DFT results

compound; symmetry; method; result
I2Te4Zn5; #115; optB86b-vdW; volume 30.9 Å^3/atom
AgNb2Se4; #156; r2SCAN+D4; "crystal density 6.74 g/cm³; signed distance to the hull of all other phases (positive above) 37 meV per atom; DOS at EF 0.50 per eV per atom"